r2SCAN run on NaBaAs (P-62m, No. 189) finished: cell volume per atom = 30.3 Å³ per atom
r2SCAN+rVV10, averaged at 300 K run on In2AsSeI (Pmn21) finished: avg. m_h* = 1.00 m_e
r2SCAN run on ScRh3B2 (Cm, No. 8) finished: theoretical density = 8.37 g/cm³, formation energy with respect to competing phases = 14 meV atom⁻¹, atomization energy per atom = 6.17 eV atom⁻¹, electronic density of states at the Fermi level N(E_F) = 0.34 per eV per atom
PBEsol run on BaZn2Si2 (I4/mmm, No. 139) finished: theoretical density = 5.46 g/cm³, electronic density of states at the Fermi level N(E_F) = 0.18 per eV per atom
r2SCAN with independent particles and r2SCAN's gap run on Rb3Ga5Al4 (I-4m2, No. 119) finished: ε_∞ (IPA) = 33.53, variation of the optical absorption onset with polarisation = 0.19 eV
r2SCAN+D4 run on PtHfSe2S2 (R-3m, No. 166) finished: theoretical density = 7.12 g/cm³
r2SCAN run on IrBe2Al (F-43m, No. 216) finished: magnetic moment = 0.00 μB/atom
r2SCAN run on Tc13ZnSi21P (P-1, No. 2) finished: cell volume per atom = 13.5 Å³ per atom